Calculations on a parallel bilayer of WSi2N4 in AbBcBbA AbBcBbA stacking (stacking written from the bottom layer up, anion sites capitalized) with optB86b-vdW (remark: not checked against measurements; sensitive to the choice of valence shells) yield an energy relative to AbBcBbA BcCaCcB stacking of 58.87 meV per unit cell and a vertical distance between the nearest atomic planes of adjacent layers of 3.470 angstrom.
With r²SCAN+rVV10, we obtain for a parallel bilayer of WSi2N4 on MoSi2N4 midway between AbBcBbA BcCaCcB and AbBcBbA CaAbAaC stacking (sites lettered from the bottom, anions in capitals, strained to a common lattice) (remark: not checked against measurements) an energy relative to AbBcBbA BcCaCcB stacking of 12.58 meV per unit cell, a vertical distance between the nearest atomic planes of adjacent layers of 3.076 angstrom and a dipole potential step (upper vacuum relative to lower vacuum) of 1.2 mV.